First-principles data

antipolar orthorhombic HfO2 (Pbca) with 3.12% N substitution on the anion sublattice and 1.56% compensating vacancies on the O sublattice, lattice-matched to the (001) plane of the polar phase at 0% biaxial strain, in its own lowest-energy orientation, Hf32O61N2 supercell
functional: r2SCAN+rVV10
volume per cation: 33.17 Å^3
mean biaxial stress (tension positive): 1.6 GPa